Computed values

Calculations on NbAm2InO7 in Imma, no. 74 with r²SCAN yield a 5f orbital population per Am atom (occupied states) of 6.3, a barycentre of the filled part of the Am 5f band referenced to the valence band edge E_v of -1.04 eV, a 4d orbital population per Nb atom (occupied states) of 2.5, a barycentre of the filled part of the Nb 4d band referenced to the valence band edge E_v of -5.92 eV, a 2p orbital population per O atom (occupied states) of 4.8 and a barycentre of the filled part of the O 2p band referenced to the valence band edge E_v of -4.32 eV.